Relaxed structures from a DFT study of As on Al's site at the Al core of the 90° Shockley partial in AlAs (F-43m)

They can include metastable forms and reference structures, such as a clean host or a free molecule. Learned potentials proposed many of the starting structures, and made any amorphous part.

The defect in the dipole's cell (Al287As289, charge -2), relaxed in r2SCAN:
576
Lattice="19.6482 -19.728 0.0167 22.0094 19.728 -0.0284 0 0 16.0645" pbc="T T T"
Al 24.924 -12.702 0.011
As 17.978 -10.271 0.008
As 24.899 -10.253 0.013
Al 20.303 -9.452 0.013
Al 27.208 -9.443 0.013
As 20.345 -6.989 0.02
As 27.228 -6.994 0.022
Al 22.669 -6.161 0.022
Al 29.541 -6.203 0.038
Al 15.717 -6.147 0.008
As 15.852 -3.689 0.01
As 22.804 -3.698 0.026
As 29.599 -3.745 0.032
Al 18.217 -2.87 0.025
Al 25.134 -2.863 0.027
As 18.586 -0.427 0.024
Al 20.915 0.417 0.026
As 7.656 2.897 0.024
As 21.202 2.872 0.02
As 14.434 3.023 0.032
Al 23.535 3.708 0.02
Al 16.714 3.764 0.033
As 30.647 6.131 0.008
As 9.859 6.25 -0.01
As 16.766 6.205 0.025
As 23.64 6.172 0.011
Al 12.171 7.009 0.01
Al 19.061 7.011 0.015
Al 25.972 6.988 0.012
Al 32.986 6.974 -0.014
As 12.154 9.443 0.014
As 19.073 9.462 0.008
As 26.002 9.456 -0.004
Al 14.469 10.205 0.019
Al 21.372 10.293 -0.004
Al 28.329 10.285 -0.001
As 14.445 12.635 0.033
As 21.327 12.753 -0.018
As 28.301 12.755 -0.021
Al 16.723 13.488 -0.021
Al 7.959 0.435 0.08
Al 30.635 3.646 0.056
Al 31.926 -3.028 0.161
Al 13.981 0.627 0.296
As 32.477 -0.621 0.544
Al 11.68 0.626 1.455
As 34.772 -0.624 1.674
As 12.268 -3.584 1.877
As 21.991 19.311 1.93
As 16.965 -16.848 1.994
Al 19.277 -16.021 2
As 19.17 -13.56 2.008
As 26.065 -13.511 2.01
Al 14.469 -12.766 2.008
Al 21.482 -12.737 2.014
As 14.474 -10.279 2.007
As 21.455 -10.276 2.019
As 28.332 -10.255 2.023
Al 30.644 -9.494 2.035
Al 9.827 -9.402 2.02
Al 16.811 -9.449 2.019
Al 23.764 -9.442 2.028
As 30.629 -7.064 2.044
As 16.858 -6.977 2.029
As 23.801 -6.986 2.029
As 9.84 -6.906 2.005
Al 19.2 -6.161 2.031
Al 26.112 -6.158 2.032
Al 12.193 -6.068 1.958
As 5.031 -3.664 2.006
As 19.341 -3.697 2.042
As 26.225 -3.702 2.035
Al 35.134 -3.049 1.975
Al 21.691 -2.863 2.038
Al 7.359 -2.789 2.036
Al 14.709 -2.819 2.005
As 22.055 -0.414 2.029
As 28.858 -0.442 2.025
Al 4.642 0.429 2.015
Al 24.433 0.413 2.01
Al 39.3 0.421 1.951
As 4.23 2.877 1.986
As 17.784 2.867 2.037
As 24.704 2.872 2.016
As 10.982 2.953 1.969
Al 34.168 3.572 1.99
Al 20.084 3.705 2.034
Al 27.077 3.661 2.031
Al 6.489 3.773 1.991
Al 13.25 3.81 2.007
As 27.145 6.142 2.012
As 34.146 6.08 1.981
As 13.304 6.243 2.031
As 20.185 6.166 2.022
Al 8.709 7.039 1.994
Al 15.614 6.995 2.032
Al 22.495 7.001 2.019
Al 29.49 6.956 2.036
As 15.615 9.435 2.037
As 29.514 9.449 2.006
As 22.524 9.465 2.006
Al 17.909 10.263 2.015
Al 24.841 10.294 2.002
As 17.863 12.715 2.006
As 24.809 12.76 1.988
Al 20.151 13.558 1.99
Al 27.131 13.598 1.99
As 20.031 16.015 1.969
Al 22.318 16.856 1.961
Al 32.944 -6.347 2.073
Al 28.547 -2.895 2.056
As 15.277 -0.425 2.097
Al 17.551 0.406 2.061
As 31.747 2.803 2.081
As 32.912 -3.949 2.152
As 7.016 -0.343 2.166
Al 31.148 0.393 2.302
As 11.81 -0.393 3.737
Al 11.199 -2.766 3.939
As 38.058 -0.419 3.882
Al 35.588 0.338 3.865
As 20.436 -16.849 4.006
Al 22.738 -16.022 4.017
As 15.661 -13.586 4.011
As 22.631 -13.563 4.022
Al 17.989 -12.752 4.016
Al 24.928 -12.726 4.036
As 10.99 -10.284 4.019
As 17.977 -10.284 4.022
As 24.897 -10.273 4.036
Al 20.302 -9.459 4.029
Al 13.312 -9.409 4.01
Al 27.198 -9.448 4.035
As 20.351 -6.996 4.034
As 27.213 -7.006 4.042
As 13.337 -6.917 3.998
Al 22.674 -6.163 4.042
Al 15.696 -6.127 4.036
Al 8.683 -6.012 4.017
As 36.259 -3.76 4.026
As 22.814 -3.704 4.042
As 8.714 -3.497 4.011
Al 3.783 -2.87 4.003
Al 18.188 -2.857 4.044
As 3.416 -0.42 3.954
As 25.502 -0.416 4.045
Al 1.097 0.42 3.96
As 35.406 2.813 3.978
As 14.333 2.862 3.995
As 21.217 2.87 4.035
As 7.571 3.024 4.01
Al 16.631 3.685 4.031
Al 23.551 3.703 4.027
Al 37.746 3.667 3.966
Al 9.867 3.803 3.987
As 16.727 6.144 4.036
As 9.859 6.245 3.987
As 23.653 6.171 4.019
Al 32.985 6.945 4.003
Al 12.157 7.03 4.031
Al 19.029 6.973 4.027
Al 25.985 6.996 4.015
As 19.053 9.43 4.018
As 12.149 9.463 4.032
As 26.023 9.473 4.005
Al 21.354 10.271 4.012
Al 28.354 10.317 4.008
As 21.309 12.73 3.997
As 28.358 12.807 3.992
Al 16.706 13.517 4.018
Al 23.614 13.561 3.992
As 23.488 16.018 3.972
Al 18.853 16.869 3.961
Al 29.519 -6.214 4.051
As 29.556 -3.784 4.073
As 15.802 -3.659 4.056
Al 31.835 -2.958 4.127
Al 25.142 -2.859 4.056
As 32.279 -0.618 4.103
As 18.574 -0.415 4.108
Al 14.104 0.388 4.077
Al 20.919 0.414 4.051
As 28.219 2.83 4.058
Al 30.618 3.598 4.119
As 30.648 6.096 4.059
Al 14.464 10.218 4.051
As 14.439 12.646 4.076
Al 27.887 0.356 4.154
Al 8.062 0.624 4.23
Al 10.355 0.605 5.416
Al 39.241 0.405 5.891
As 21.941 19.308 5.91
As 16.935 -16.858 6.003
Al 19.256 -16.03 6.011
As 19.161 -13.566 6.025
Al 14.489 -12.744 6.019
Al 21.478 -12.746 6.033
As 14.481 -10.264 6.016
As 21.45 -10.284 6.039
As 28.338 -10.265 6.037
Al 9.826 -9.413 6.025
Al 16.816 -9.449 6.028
As 16.863 -6.984 6.031
As 9.837 -6.921 6.02
Al 19.201 -6.167 6.038
Al 12.182 -6.066 6.023
As 4.997 -3.705 6.001
As 19.336 -3.709 6.041
As 12.242 -3.578 6.034
Al 21.679 -2.873 6.042
Al 35.119 -2.907 6.033
Al 7.309 -2.812 5.991
As 34.863 -0.456 6.025
As 6.724 -0.42 5.967
Al 4.452 0.402 6.002
Al 24.351 0.421 6.031
As 4.214 2.87 6.007
As 10.983 2.937 5.963
As 17.747 2.858 6.043
As 24.682 2.877 6.04
Al 34.225 3.634 6.025
Al 13.268 3.727 6.007
Al 20.065 3.686 6.035
Al 27.044 3.695 6.042
Al 6.485 3.752 6.043
As 34.177 6.122 6.011
As 13.291 6.179 6.021
As 20.174 6.15 6.032
As 27.13 6.166 6.03
Al 8.712 7.02 6.003
Al 15.594 6.97 6.043
Al 22.488 6.984 6.025
Al 29.477 6.969 6.046
As 22.516 9.447 6.017
As 29.508 9.455 6.02
Al 17.903 10.241 6.025
Al 24.833 10.273 6.011
As 17.863 12.689 6.013
As 24.793 12.735 5.996
Al 20.143 13.554 6.001
Al 27.112 13.569 5.994
As 20.016 16.013 5.971
Al 22.3 16.854 5.973
As 26.064 -13.527 6.054
Al 23.764 -9.46 6.051
Al 30.645 -9.477 6.053
As 23.799 -7 6.052
As 30.639 -7.043 6.06
Al 32.938 -6.262 6.094
Al 26.108 -6.161 6.051
As 32.9 -3.835 6.143
As 26.228 -3.712 6.063
Al 14.655 -2.797 6.08
Al 28.526 -2.808 6.068
As 29.118 -0.456 6.091
As 22.022 -0.425 6.05
Al 17.371 0.412 6.103
As 31.895 2.76 6.13
As 15.607 9.414 6.054
As 14.984 -0.351 6.229
Al 32.438 0.314 6.287
As 10.171 -0.404 7.711
Al 10.816 -2.776 7.935
Al 27.787 0.369 7.913
Al 35.996 0.405 7.936
As 20.42 -16.856 8.016
Al 22.728 -16.037 8.031
As 15.674 -13.556 8.031
As 22.632 -13.573 8.041
Al 17.999 -12.736 8.035
As 10.98 -10.276 8.04
As 17.974 -10.272 8.041
Al 20.299 -9.454 8.045
Al 27.204 -9.457 8.047
Al 13.312 -9.429 8.028
As 13.356 -6.949 8.016
Al 15.709 -6.15 8.042
Al 8.602 -6.128 8.023
As 36.276 -3.801 8.008
As 8.505 -3.68 8.008
As 15.841 -3.693 8.047
Al 3.79 -2.87 8.014
Al 25.101 -2.86 8.042
As 3.323 -0.441 7.98
As 25.424 -0.414 8.048
As 38.293 -0.437 7.981
Al 7.825 0.326 7.988
Al 1.026 0.408 7.97
Al 20.887 0.414 8.043
As 7.634 2.827 7.992
As 28.19 2.834 8.043
As 35.466 2.837 8.029
As 21.195 2.867 8.048
As 14.398 3.001 8.042
Al 23.529 3.703 8.042
Al 37.781 3.707 8
Al 9.868 3.763 7.966
As 30.639 6.086 8.049
As 9.85 6.207 8
As 23.635 6.165 8.038
Al 12.156 6.988 8.025
Al 19.05 6.995 8.041
Al 25.966 6.984 8.037
Al 32.972 6.953 8.015
As 12.149 9.426 8.03
As 19.062 9.446 8.035
As 25.996 9.449 8.025
Al 21.362 10.276 8.024
Al 28.324 10.274 8.026
As 21.311 12.733 8.008
As 28.291 12.738 8.009
Al 16.714 13.487 8.021
Al 23.615 13.559 8.003
As 23.491 16.014 7.978
Al 18.876 16.827 7.996
Al 24.937 -12.751 8.074
As 24.904 -10.29 8.061
As 20.338 -6.993 8.052
As 27.224 -7.008 8.056
Al 22.66 -6.166 8.053
Al 29.531 -6.207 8.067
As 29.583 -3.76 8.07
As 22.781 -3.707 8.058
Al 18.204 -2.876 8.053
As 18.561 -0.433 8.061
Al 30.594 3.581 8.087
Al 16.685 3.746 8.052
As 16.753 6.188 8.05
Al 14.453 10.223 8.058
As 14.425 12.664 8.086
Al 31.894 -3.029 8.216
Al 13.935 0.606 8.322
As 32.4 -0.619 8.68
Al 11.595 0.612 9.431
As 34.714 -0.614 9.756
As 12.238 -3.543 9.909
Al 4.547 0.353 9.934
As 16.974 -16.844 10.025
Al 19.284 -16.018 10.03
As 19.171 -13.559 10.04
Al 14.465 -12.765 10.04
Al 21.483 -12.741 10.043
As 14.468 -10.279 10.041
As 28.331 -10.297 10.048
Al 9.823 -9.397 10.049
As 9.834 -6.9 10.036
Al 12.179 -6.039 9.99
As 4.987 -3.706 10.029
Al 35.135 -3.035 10.019
Al 14.688 -2.816 10.037
Al 7.27 -2.749 9.981
As 28.759 -0.459 9.994
As 6.818 -0.39 10.001
Al 24.301 0.434 10.037
Al 39.346 0.431 9.988
As 4.216 2.823 10.009
As 10.974 2.955 9.971
Al 6.519 3.595 10.017
Al 34.177 3.579 10.026
Al 27.047 3.685 10.05
Al 13.244 3.806 10.025
As 34.136 6.082 10.02
As 27.131 6.158 10.05
Al 8.705 6.989 10.009
Al 22.486 6.99 10.046
As 29.511 9.447 10.036
As 22.514 9.451 10.035
Al 17.909 10.25 10.045
Al 24.83 10.279 10.031
As 17.868 12.699 10.035
As 24.79 12.737 10.014
Al 20.155 13.543 10.021
Al 27.107 13.574 10.018
As 20.04 15.999 10.001
Al 22.323 16.844 9.991
As 22.004 19.301 9.991
As 26.087 -13.642 10.066
As 21.451 -10.282 10.05
Al 16.806 -9.451 10.05
Al 23.762 -9.459 10.059
Al 30.647 -9.528 10.054
As 30.637 -7.099 10.057
As 16.85 -6.981 10.062
As 23.789 -7.002 10.059
Al 32.93 -6.31 10.137
Al 19.189 -6.166 10.061
Al 26.097 -6.179 10.056
As 19.319 -3.704 10.074
As 26.185 -3.722 10.054
Al 21.661 -2.868 10.063
Al 28.495 -2.92 10.061
As 15.226 -0.417 10.142
As 21.965 -0.415 10.072
Al 17.515 0.402 10.099
As 31.743 2.765 10.147
As 17.765 2.86 10.06
As 24.675 2.882 10.057
Al 20.07 3.695 10.06
As 13.298 6.239 10.053
As 20.177 6.155 10.05
Al 15.61 6.988 10.057
Al 29.483 6.954 10.059
As 15.613 9.428 10.061
As 32.885 -3.881 10.25
Al 31.019 0.387 10.429
As 11.69 -0.319 11.804
Al 35.737 0.411 11.849
As 38.124 -0.422 11.919
As 20.444 -16.855 12.037
Al 22.745 -16.03 12.025
As 15.672 -13.566 12.042
As 22.631 -13.574 12.049
Al 17.999 -12.743 12.046
Al 13.309 -9.398 12.04
As 13.33 -6.904 12.025
Al 8.673 -5.982 12.036
As 36.283 -3.772 12.045
As 8.681 -3.461 11.984
Al 3.789 -2.876 12.027
Al 11.157 -2.725 11.973
As 3.446 -0.425 11.99
Al 1.132 0.417 12.003
Al 27.691 0.406 11.979
As 14.325 2.875 12.027
As 35.447 2.857 12.008
Al 37.787 3.697 11.996
Al 9.944 3.809 12.023
As 9.865 6.243 12.02
Al 32.981 6.962 12.033
As 19.058 9.424 12.049
As 26.02 9.481 12.039
Al 21.358 10.266 12.044
Al 28.352 10.326 12.036
As 21.316 12.725 12.03
As 28.356 12.813 12.019
Al 16.721 13.502 12.046
Al 23.619 13.557 12.021
As 23.496 16.013 12.005
Al 18.878 16.852 11.991
Al 24.937 -12.77 12.051
As 10.985 -10.27 12.052
As 17.977 -10.279 12.053
As 24.89 -10.314 12.06
Al 20.3 -9.459 12.057
Al 27.187 -9.497 12.056
As 27.181 -7.06 12.064
As 20.341 -6.999 12.063
Al 29.498 -6.338 12.064
Al 22.66 -6.168 12.064
Al 15.692 -6.123 12.068
As 29.477 -3.923 12.05
As 15.793 -3.656 12.087
As 22.782 -3.709 12.067
Al 18.178 -2.858 12.081
Al 25.101 -2.877 12.06
As 18.545 -0.414 12.149
As 25.378 -0.42 12.054
Al 14.036 0.406 12.114
Al 20.883 0.42 12.105
As 28.201 2.841 12.078
As 7.667 2.944 12.133
As 21.201 2.873 12.071
Al 30.616 3.619 12.147
Al 16.63 3.682 12.06
Al 23.531 3.715 12.062
As 16.728 6.141 12.062
As 30.641 6.109 12.091
As 23.645 6.18 12.056
Al 12.17 7.025 12.06
Al 19.032 6.968 12.058
Al 25.976 7.008 12.051
As 12.151 9.457 12.064
Al 14.47 10.206 12.076
As 14.451 12.636 12.101
Al 31.697 -3.053 12.249
As 8.336 0.606 12.466
As 31.172 -0.633 12.755
Al 10.488 0.732 13.693
As 28.895 -0.613 13.852
As 34.834 -0.482 13.88
Al 39.299 0.42 13.942
As 16.956 -16.851 14.035
Al 19.276 -16.028 14.043
As 14.488 -10.249 14.044
As 9.832 -6.894 14.045
As 5.027 -3.67 14.033
Al 35.124 -2.945 14.032
Al 7.357 -2.808 14
Al 4.519 0.45 13.988
As 4.231 2.896 14.032
As 11.054 3.055 14.048
As 34.192 6.163 14.037
Al 8.722 7.018 14.041
As 29.507 9.473 14.05
Al 24.842 10.289 14.048
As 17.883 12.693 14.043
As 24.809 12.755 14.032
Al 20.162 13.558 14.032
Al 27.131 13.591 14.024
As 20.041 16.019 14.005
Al 22.327 16.86 14.006
As 22.007 19.318 13.973
As 19.164 -13.567 14.057
As 26.076 -13.535 14.081
Al 14.506 -12.723 14.051
Al 21.478 -12.749 14.059
As 21.444 -10.289 14.067
As 28.339 -10.27 14.07
Al 23.754 -9.466 14.063
Al 30.65 -9.495 14.092
Al 9.824 -9.392 14.057
Al 16.823 -9.441 14.06
As 30.638 -7.062 14.095
As 16.867 -6.978 14.062
As 23.777 -7.011 14.073
Al 32.946 -6.306 14.117
Al 19.205 -6.163 14.072
Al 26.087 -6.208 14.075
Al 12.181 -6.054 14.052
As 26.158 -3.758 14.075
As 19.34 -3.705 14.075
As 12.237 -3.562 14.052
Al 28.472 -3.033 14.055
Al 21.682 -2.869 14.081
Al 14.655 -2.79 14.113
As 6.845 -0.357 14.133
As 22.026 -0.42 14.092
Al 17.362 0.418 14.143
Al 24.348 0.437 14.08
As 17.746 2.865 14.078
As 24.675 2.889 14.073
Al 6.509 3.747 14.121
Al 20.064 3.693 14.075
Al 27.032 3.703 14.065
Al 34.268 3.692 14.052
Al 13.347 3.782 14.063
As 13.314 6.221 14.063
As 20.176 6.158 14.069
As 27.129 6.172 14.062
Al 15.621 6.984 14.073
Al 22.49 6.994 14.064
Al 29.472 6.992 14.075
As 15.626 9.42 14.077
As 22.523 9.459 14.054
Al 17.919 10.246 14.057
As 32.911 -3.873 14.167
As 31.939 2.832 14.155
As 14.968 -0.341 14.251
Al 32.609 0.44 14.394
As 10.244 -0.414 15.849
Al 35.953 0.387 15.864
As 13.364 -6.948 16.038
As 36.283 -3.796 16.021
Al 10.857 -2.807 15.991
As 3.498 -0.398 16.05
As 25.562 -0.416 16.022
As 38.264 -0.433 15.974
Al 1.127 0.417 16.029
Al 27.954 0.414 16.02
As 35.465 2.828 16.041
As 28.241 2.863 16.045
Al 37.786 3.7 16.03
Al 23.634 13.58 16.04
As 23.519 16.04 16.02
Al 18.882 16.833 16.015
As 20.436 -16.854 16.053
Al 22.733 -16.023 16.065
As 15.675 -13.559 16.062
As 22.634 -13.561 16.07
Al 18.001 -12.737 16.068
As 10.986 -10.259 16.069
Al 13.322 -9.425 16.058
Al 8.612 -6.116 16.062
As 8.523 -3.654 16.051
Al 3.823 -2.854 16.05
Al 9.9 3.818 16.05
